First-principles data

Interstitial Al in 2H-MoTe2 (space group P63/mmc) was studied in r2SCAN+rVV10, where its shortest Al–Mo separation, defect charge -1 equals 2.40 Å.